Simulation summary

At the HSE06 ΔSCF on r²SCAN+rVV10 geometries level, a C atom (in a molecule with no bond to the surface; bonded to 3 H and C; 0.7 Å below the adsorbate-free surface's top heavy atom; one of 2 alike) of intact adsorbed (3-aminopropyl)triethoxysilane on amorphous SiO₂ surface at a coverage of 4.1 OH per nm² (coverage 0.69 per nm²) (remark: not checked against measurements; one small patch, and a learned potential made the glass; the surface is metastable, as it has a lower form) shows a core-level C 1s binding-energy shift (relative to C bonded to 3 H and C in gaseous APTES) of -0.01 eV.